Computed values

6H-perovskite Ir2ZrBa3O9
functional: r2SCAN meta-GGA
electric field gradient V_zz at Zr: 1.71 ×10²¹ V/m²
Zr quadrupolar asymmetry parameter η_Q: 0.00
size of the Zr NMR quadrupolar coupling C_Q: 7.28 MHz
position of the highest-frequency peak in the zirconium NQR spectrum: 2.18 MHz